Task: estimate the r²SCAN result for Mg on In's site next to a vacancy of In in bixbyite In2O3 in Ia-3 (in its lowest form at each charge) (remark: not checked against measurements).
Answer: transition level above valence band (0/-1) 0.85 eV, pressure coefficient of the transition level's height above the valence band (0/-1) -11 meV/GPa and pressure coefficient of the transition level's depth below the conduction band (0/-1) 45 meV/GPa

Q: What does LDA on PBEsol geometries give for randomly placed Zr atoms on Si sites in NiSi in Pnma (3.1 per 100 lattice sites, or 6% of the Si sites) (remark: many defects may have changed form on relaxing)?
A: The density of states at the Fermi level is 0.30 states/(eV atom).

Q: What does r²SCAN give for GeTe in R3m (polar rhombohedral structure, in biaxial tension in (10-10), equal strains in the plane, free along its normal) (remark: past the first instability in r2SCAN)?
A: The strain normal to the plane (at 6% biaxial strain) is -3.5 %, the strain normal to the plane (at 8% biaxial strain) is -4.8 %, the strain normal to the plane (at 10% biaxial strain) is -6.1 %, the strain normal to the plane (at 12% biaxial strain) is -7.5 %, the strain normal to the plane (at 14% biaxial strain) is -9.0 % and the strain normal to the plane (at 16% biaxial strain) is -10.4 %.

Task: estimate the r²SCAN result for the rearranged defect that replaces one Al with N in Al3 Ni1 in Pnma.
Answer: distance from the N defect atom to the nearest Al site of the perfect lattice 1.56 Å

Task: estimate the transition-state theory with Eckart tunneling on PBE0-D3(BJ)//ωB97X-D3(BJ) result for SnCl₄ + CH₃CH₂OH → Sn(CH₃CH₂O)Cl₃ + HCl (gas-phase protonolysis) (remark: the same calculation in ωB97M-V missed its lab check on rates).
Answer: log10 of the rate constant in cm³ molecule⁻¹ s⁻¹ (100 °C, high-pressure limit) -20.0, log10 of the rate constant in cm³ molecule⁻¹ s⁻¹ (200 °C, high-pressure limit) -18.8, log10 of the rate constant in cm³ molecule⁻¹ s⁻¹ (300 °C, high-pressure limit) -18.0 and log10 of the rate constant in cm³ molecule⁻¹ s⁻¹ (400 °C, high-pressure limit) -17.5

Task: estimate the CCSD(T)//ωB97X-D3(BJ) result for gaseous ScCl2(NEt2) (name: dichloro(diethylamido)scandium) (remark: not checked against measurements).
Answer: vertical ionization energy 8.49 eV, adiabatic ionization energy 7.95 eV, vertical electron affinity 0.17 eV, adiabatic electron affinity 0.96 eV and anion vertical detachment energy 1.26 eV

Q: What does r²SCAN give for a single H trapped at an O vacancy in amorphous In–W–O with an In:W cation ratio of 5:1 (+1 charge state, H coordinated by three In (1.91, 2.22, 2.41 Å) and 2.60 Å from the closest O) (remark: a learned potential made the glass; this method's wavenumbers just missed their lab check)?
A: The highest harmonic wavenumber of H is 1230 cm-1 and the Bader charge of H is -0.50 e.

Q: What does r²SCAN+rVV10//rev-vdW-DF2 give for the reaction Al(Me-amd)(C2H5)2* → Al(C2H5)2* + Me-amd* on Al-terminated NiAl(100) (Me-amd: N,N'-dimethylacetamidinate) (remark: the same calculation in rev-vdW-DF2 missed its lab check)?
A: The energy of the transition state relative to the gas-phase reactant is -2.66 eV.

Q: What does r²SCAN give for an interstitial Ni in 42% H a-SiC:H (charge -1, Fermi level at the gap centre, ⟨lowest-energy site⟩ averaged over the simulation cells) (remark: not checked against measurements; the glass is a bond-switching model)?
A: The solution energy (against bulk Ni) is 1.46 eV and the solution energy (against a free Ni atom) is -3.13 eV.

Task: estimate the HSE result for a defect pair of hafnium replacing aluminum and interstitial hydrogen in theta-aluminum(III) oxide (charge +1, spin 1/2, on the Al site with 6 O at a mean 1.93 Å, about Cs symmetry, nucleus: O with 4 Al at 1.79 to 2.00 Å, 2.48 Å from the atom with the most spin, mean of 2 alike) (remark: this charge is never the stable one).
Answer: net p spin on the atom (in its PAW sphere) 0.005 electrons

Task: estimate the r²SCAN with a full core hole result for an O atom (neighbours Ga at 1.89 Å (which has 4 O), Ga at 1.95 Å (5 O), In at 2.31 Å (6 O), In at 2.57 Å (6 O)) in non-crystalline In-Ga oxide of metal composition In:Ga = 1:5 (quenched structure 7, no defects, broadening of 1 eV, energy axis shifted so the ZnO peak matches experiment) (remark: such values missed their lab check; a learned potential made the glass).
Answer: onset of the O K-edge absorption (where the cross-section reaches 0.25 Mb) 532.35 eV, centroid of the O K-edge absorption (over 528 to 548 eV) 538.57 eV, peak energy of the O K-edge absorption (1st of 3 peaks) 533.6 eV, peak energy of the O K-edge absorption (2nd of 3 peaks) 540.5 eV and peak energy of the O K-edge absorption (3rd of 3 peaks) 544.5 eV

Task: estimate the HSE result for Y on Zr's site in HfZrO4 in Pc (polar orthorhombic phase, Hf and Zr in alternate (001) planes, charge +1, spin 1, about C1 symmetry, nucleus: O with 2 Hf at 2.08 to 2.13 Å, 1 Zr at 2.20 Å and 1 Y at 3.04 Å, 4.61 Å from the atom with the most spin) (remark: a lower, rearranged state exists).
Answer: principal ¹⁷O hyperfine value (smallest in size) 0.15 MHz, principal ¹⁷O hyperfine value (middle in size) 0.26 MHz, principal ¹⁷O hyperfine value (largest in size) -12.0 MHz and core-polarization part of the isotropic ¹⁷O hyperfine coupling 3.38 MHz

Q: What does HSE06 ΔSCF give for a Hf atom (bonded to 6 O at 1.98 to 2.20 Å; 3.7 Å from the defect's centre; 3.5 Å into the amorphous HfO2 from the interface) at interstitial H (charge +1; 4.0 Å into the amorphous HfO2 from the interface) in a stack of a-HfO₂/a-SiO₂ stack (remark: atoms' shifts narrowly missed their lab check; one small model of the interface; includes a wider rearrangement of the stack; the frozen core made Hf's shifts 21% too large in test molecules)?
A: The core-level Hf 4f binding-energy shift (relative to the same atom without the defect) is 0.15 eV.

Q: What does ωB97M-V//ωB97X-D3(BJ) give for the gas-phase dissociative electron attachment e⁻ + ScCl3(PMe3) → ScCl2(PMe3)⁻ + Cl (remark: not checked against measurements)?
A: The thermochemical threshold energy at 0 K is 4.92 eV.

Task: estimate the r²SCAN+rVV10 result for a bilayer of H-WSeTe (Se-W-Te from the bottom) on H-WSeTe (Te-W-Se from the bottom) in AbA BcB stacking (stacking notation starts at the bottom, capitals mark anions) (remark: not checked against measurements).
Answer: interlayer spacing between the facing atomic planes 3.197 Å, electrostatic potential step (vacuum above minus below) -64.9 mV, interlayer shear mode of rigid layers 13.8 cm-1, interlayer breathing mode of rigid layers 23.9 cm-1, splitting of the top two valence bands at K 69 meV and mean electrostatic potential at the upper layer's atoms minus the lower's -64.1 mV

Task: estimate the r²SCAN on HSE06 geometries result for a defect pair of scandium replacing zirconium and titanium replacing zirconium in monoclinic zirconium(IV) oxide (charge 0, spin 1/2, about C1 symmetry, nucleus: O with 3 Zr at 2.06 to 2.23 Å, 2.59 Å from the atom with the most spin) (remark: a lower, rearranged state exists; in a test radical the isotropic part was over 25% off the all-electron value).
Answer: isotropic ¹⁷O hyperfine coupling a -22.6 MHz and axial ¹⁷O hyperfine coupling b (A∥ = a + 2b) -18.8 MHz

Q: What does HSE give for Mo migration by the interstitial mechanism in Si2N2O in Cmc21 (path: the lowest for long-range travel along one line, charge +2) (remark: a rival form or path lies close; the supercell may bias an open shell's anisotropy; not checked against measurements)?
A: The lowest principal value of the saddle's elastic dipole less the ground state's orientation average (positive if it expands the crystal) is -3.7 eV, the middle principal value of the saddle's elastic dipole less the ground state's orientation average (positive if it expands the crystal) is 0.5 eV and the highest principal value of the saddle's elastic dipole less the ground state's orientation average (positive if it expands the crystal) is 2.7 eV.

Task: estimate the ωB97X-D3(BJ) result for the prereaction complex for the insertion TaI₅(g) + GeH₂(g) → Ta(GeH₂I)I₄(g) (spin-zero state).
Answer: Ta-I distance (bond that the reaction breaks) 2.82 Å, Ta-I Mayer bond order (bond that the reaction breaks) 0.73, Ta-Ge distance (bond that the reaction forms) 3.28 Å, Ta-Ge Mayer bond order (bond that the reaction forms) 0.24, Ge-I distance (bond that the reaction forms) 2.67 Å and Ge-I Mayer bond order (bond that the reaction forms) 0.68

Task: estimate the rev-vdW-DF2 result for the decomposition of NiCl₂* to NiCl* + Cl* over silicon-terminated NiSi₂(111) with preadsorbed hydrogen (7.8 atoms/nm²) (slab area 1.15 × 10⁻¹⁴ cm² per cell) (remark: this method missed its lab check on clean surfaces' barriers; the layer rearranges into a higher form than its reference, and a lower one may exist; it may split as it lands).
Answer: activation barrier from the adsorbed reactant 0.42 eV

Task: estimate the harmonic transition-state theory on RPBE//rev-vdW-DF2 result for the reaction Ti(CH3CH(CH3)O)4* → Ti(CH3CH(CH3)O)3(CH3C(CH3)O)* + H* on Si-terminated C54-TiSi2(111) precovered with 2.8 CH3CH(CH3)O per nm² (1.82 nm² cell) (remark: the surface itself rearranges; the search may have missed a lower arrangement of the layer; may be too fast, as any rise to the separated fragments isn't counted).
Answer: log10 of the reaction probability per collision from the gas (300 °C, if the layer doesn't block it) -30.9

Task: estimate the optB88-vdW//rev-vdW-DF2 result for SiH2I adsorbed on Ru/Si-terminated CsCl-type RuSi(110) precovered with 2.1 tmm per nm² (0.97 nm² cell, tmm: trimethylenemethane) (remark: the same calculation in rev-vdW-DF2 missed its lab check on clean surfaces).
Answer: formation energy (against SiH4(g), HI(g) and H2(g)) -2.46 eV and change in adsorption energy from the clean surface (positive if weaker) -0.20 eV

Q: What does HSE06 on r²SCAN geometries give for a Ga atom (bonded to 5 O; to 4 O without the defect; 2.35 Å from the defect) at an O vacancy (charge +2; the missing O was bonded to 1 Ga and 3 Zn; nearest metals Zn at 1.7 Å, Ga at 2.3 Å, Ga at 2.6 Å, Zn at 2.8 Å and Zn at 2.8 Å) in amorphous 1:3:6 indium-gallium-zinc oxide (remark: such values missed their lab check; a learned potential made the glass; includes a lasting rearrangement of the glass)?
A: The quadrupole coupling C_Q of ⁷¹Ga is 33.7 MHz.

Q: What does B3LYP-D4/C-PCM give for the second transition state in the aqueous cleavage of the Si-Si bond of SiH2(SiH3)-SiH3 (a cluster model of silicon) by F⁻ (4 further explicit waters, etchant at 1 mol/L, associative path; at this point: Si-O forms and Si-Si breaks)?
A: The Si-Si distance (bond to the leaving group) is 3.943 Å, the magnitude of the imaginary frequency is 72 cm-1, the Si-O distance (forming bond) is 3.448 Å and the angle between the forming bond and the bond to the leaving group is 54 degrees.

Q: What does RPBE on rescaled r²SCAN geometries give for one bromine atom introduced into the amorphous Ti₃₅Si₂₂N₄₃ structure (in one cell, at the highest saddle of the easiest endless path, with nearby atoms Ti 2.40, Ti 2.42, Ti 2.44, N 2.57, Ti 2.59, N 2.71, Ti 2.74 Å away, without zero-point energy) (remark: not checked against measurements; a site's energy may be too low, if the glass itself settled; a saddle's energy may be too low, if the glass itself settled; a most stable site has a host atom moved to another place, and a lower one may have been missed; for H in metallic glasses such barriers are mostly above the measured ones; a learned potential made the glass)?
A: The activation energy of diffusion is 4.72 eV.

Q: What does DD-RSH-CAM give for interstitial tantalum in zircon-type ZrSiO₄ (remark: a lower state may be missing; spin-orbit coupling matters here, and is left out; less sure for a partly filled d or f shell; this method missed its lab check)?
A: The transition level above valence band (+3/+2) is 4.72 eV, the transition level below conduction band (+3/+2) is 3.28 eV, the transition level above valence band (+2/+1) is 5.67 eV, the transition level below conduction band (+2/+1) is 2.33 eV, the transition level above valence band (+1/0) is 6.21 eV and the transition level below conduction band (+1/0) is 1.79 eV.

Task: estimate the rev-vdW-DF2 with HSE06 band edges result for Mn on Al's site in YAl3N4 in Cm (an ordered alloy, on the 2a site with 4 N neighbours at a mean 1.95 Å, with the pure elements as reservoirs) (remark: not checked against measurements).
Answer: formation energy with Fermi level in mid gap 2.74 eV and most stable charge with Fermi level in mid gap 0.00 e

Q: What does harmonic transition-state theory on RPBE//rev-vdW-DF2 give for the reaction Mo(C6H6)* → Mo(cyclo[CCHCHCHCHCH])* + H* on Mo/Si-terminated tetragonal MoSi2(110)?
A: The log10 of the forward rate constant in s⁻¹ (200 °C) is 0.0, the log10 of the forward rate constant in s⁻¹ (300 °C) is 2.2, the log10 of the forward rate constant in s⁻¹ (400 °C) is 3.7 and the log10 of the backward rate constant in s⁻¹ (300 °C, per site at unit coverages) is 7.9.

Q: What does binary-encounter-Bethe (BEB) theory on G0W0 levels//ωB97X-D3(BJ) give for gaseous NEtMe2 (name: ethyldimethylamine) (remark: this method missed its lab check)?
A: The peak total electron-impact ionization cross section is 14.6 Å².

Q: What does r²SCAN give for the He–vacancy complex in wolfram (W) in Pm-3n (energetically preferred W site, 14 W in the coordination shell of He) (remark: not checked against measurements)?
A: The binding energy of interstitial He to the vacancy (positive if they attract, without zero-point energy) is 3.96 eV and the binding energy of interstitial He to the vacancy (positive if they attract, with zero-point energy) is 3.97 eV.

Q: What does r²SCAN ΔSCF on HSE06 geometries give for a Si atom (bonded to 1 H at 1.55 Å, 1 O at 1.73 Å and 3 Si at 2.41 to 2.46 Å; bonded to the added H; 0.6 Å into the Si from the interface) at interstitial H (charge -1; 0.3 Å into the Si from the interface) in a stack of Si(110)–SiO₂ interface (remark: atoms' shifts narrowly missed their lab check; one small model of the interface; the frozen core made Si's shifts 12% too large in test molecules)?
A: The core-level Si 2p binding-energy shift (relative to the mean line inside the Si without the defect) is 0.18 eV.

Task: estimate the r²SCAN+rVV10//rev-vdW-DF2 result for layer of N adatoms on the (100) surface of Rh (slab area 1.16 × 10⁻¹⁴ cm² per cell) (remark: the surface itself rearranges; at best metastable in rev-vdW-DF2; may be far too high, as forms that rebuild the surface were set aside).
Answer: mean formation energy per adsorbate (15.5 per nm², against N2(g)) 0.41 eV

Q: What does r²SCAN on r²SCAN+rVV10 geometries give for an Al atom (in C2H5Al; bonded to C, and to 3 Pd of the surface) of reacted AlEt3 (split into C2H5Al (on Pd) and 2 × C2H5 (on Pd)) on clean Pd(111) (adsorbed at an areal density of 0.95/nm²) (remark: other products may be lower)?
A: The Bader charge of Al (ground state) is 2.00 e, the Bader charge of Al (with the core hole, counting its charge) is 1.31 e and the adsorbate's gain of Bader electrons with the core hole (which overstates the charge transfer) is 1.54.